Mg6NiO8 [Fm-3m]
functional: GGA-PBEsol
effective mass of electrons: 0.97 m₀

Nb2CSSe [P3m1], carbon-site silicon (Si_C), 1 in 7
functional: HSE06+D3(BJ)
electronic DOS in a window of about ±0.4 eV centered on the Fermi energy: 0.224 states/eV per atom

La2Ni4GeP3 [Cmm2], phosphorus-site arsenic (As_P) (site 3 of 3), 1 in 9
functional: DFT-LDA
remark: doubtful: it includes the strain energy of another functional's geometry
substitution energy: 0.40 eV

In3AsS3 [Cm], (010) surface, 4.0 Å film
functional: DFT-LDA
remark: doubtful: it includes the strain energy of another functional's geometry
specific surface energy: 0.39 J m-2

fergusonite yttrium niobate [C2/c], oxygen-site phosphorus (P_O) (3-fold site), 1 in 16
functional: r2SCAN+rVV10
net spin magnetic moment per cell: 1 μB
max. atomic spin moment ms: 0.433 μB

Sn6Te2Se3 [C2]
functional: PET-OMAD-S (machine-learned potential)
shear modulus (VRH average): 14.37 GPa
isotropic Young's modulus in the Voigt–Reuss–Hill (VRH) scheme: 38.34 GPa
Γ-point frequency of the computational cell's topmost phonon branch: 148.0 cm-1
Poisson's ratio (Hill): 0.334
speed of sound (longitudinal, polycrystalline): 2.966 km/s
transverse acoustic velocity vT in polycrystalline form: 1.480 km/s

Ag2Cu2TeO6 [C2/m]
functional: r²SCAN
remark: not the ground state
formation energy: -0.71 eV atom⁻¹

WRuCu2Al6 [C2], copper-site iron (Fe_Cu) (14-fold site), 1 in 6
functional: HSE
electronic DOS in a window of about ±0.4 eV centered on the Fermi energy: 0.335 states/eV per atom